Computed values

With PBEsol+DMFT at 600 K with a fixed double counting, we obtain for YCoSn in Pnma (double counting: fixed, kelvin: 600) a magnetic ions' share of the states at the poorer edge of the gap by DMFT, taken as 0 if there is no gap or a wide band sets it of 0.0 %. With r²SCAN, we obtain for monoclinic MoNi in P21/m (nonmagnetic calculation) a volume of 12.9 Å³ per atom.